First-principles data

With AM05, we obtain for a (11-20) film of BaLaAu4 (thickness: approx. 7 Å, indexing: ordered cell, substitution: Ag for outermost Au) (remark: doubtful) a DOS near EF (about ±0.2 eV) of 0.581 states/eV per atom.
With HSE06, we obtain for a (001) film of Fe4Zn3 (about 10 Å thick ({100} on the underlying cubic axes), with Ag for the outermost Zn) a DOS near EF (about ±0.2 eV) of 0.374 states/eV per atom, a degree of spin polarisation around EF of -35.69 % and a largest atomic spin magnetic moment of 3.097 Bohr magnetons.
Calculations on Ba4AgIn (101) (No. 123) (7.9 Å thick film) with rev-vdW-DF2 yield a DOS near EF (about ±0.2 eV) of 0.963 states/eV per atom.
Calculations on SrPtIn4 (110) (No. 63) (8.8 Å thick film) with PBEsol (remark: doubtful) yield a DOS near EF (about ±0.2 eV) of 0.540 states/eV per atom.
Calculations on Ti2InN (11-20) (No. 166) (4.6 Å thick film) with LDA yield a DOS near EF (about ±0.2 eV) of 0.540 states/eV per atom.
Calculations on Sc4HfAl2 (No. 166) with MS0 yield a DOS near EF (about ±0.2 eV) of 0.951 states/eV per atom.
Calculations on TaMnCo2 (110) (No. 225) (8.3 Å thick film) with PBEsol yield a DOS near EF (about ±0.2 eV) of 0.692 states/eV per atom, a degree of spin polarisation around EF of 14.94 % and a largest atomic spin magnetic moment of 3.582 Bohr magnetons.
Calculations on a (010) film of Ba4Ag2N (thickness: approx. 12 Å, indexing: ordered cell, substitution: Pb for outermost Ba) with GAM yield a DOS near EF (about ±0.2 eV) of 0.657 states/eV per atom.
Calculations on Ru2AgCu3 (No. 38) with HISS yield a DOS near EF (about ±0.2 eV) of 0.589 states/eV per atom.
With LDA, we obtain for a sheet of TiVSnS6 (No. 146) (thickness 1 layer) a DOS near EF (about ±0.2 eV) of 0.325 states/eV per atom.
With r2SCAN+SOC, we obtain for UTcC2 (001) (No. 62) (5.5 Å thick film) a DOS near EF (about ±0.2 eV) of 1.316 states/eV per atom.
With PBEsol, we obtain for SrPdAgSi2 (100) (No. 119) (6.5 Å thick film) a DOS near EF (about ±0.2 eV) of 0.666 states/eV per atom.
Calculations on Ti5TaRu6 (001) (No. 71) (6.5 Å thick film) with HSE06 (remark: doubtful) yield a DOS near EF (about ±0.2 eV) of 0.502 states/eV per atom.
Calculations on HfV3C4 (No. 166) with r²SCAN yield a DOS near EF (about ±0.2 eV) of 0.473 states/eV per atom.
With r²SCAN, we obtain for Ti2Pd5 (001) (No. 15) (3.5 Å thick film) a DOS near EF (about ±0.2 eV) of 0.742 states/eV per atom.
Calculations on CoNiInSb (100) (No. 4) (14.6 Å thick film) with r2SCAN+rVV10 yield a DOS near EF (about ±0.2 eV) of 0.613 states/eV per atom.